Calculations on Zn randomly substituted for Co in cubic CoSi₂ (cobalt disilicide) (Fm3̄m) (5.8 per 100 lattice sites, or 17% of the Co sites) with PBEsol yield a smallest nearest-neighbour separation between zinc atoms of 3.72 Å, a d_min(Zn–Co) of 3.73 Å, a d_min(Zn–Si) of 2.38 Å, a smallest nearest-neighbour separation between cobalt atoms of 3.76 Å, a d_min(Co–Si) of 2.20 Å and a smallest nearest-neighbour separation between silicon atoms of 2.52 Å.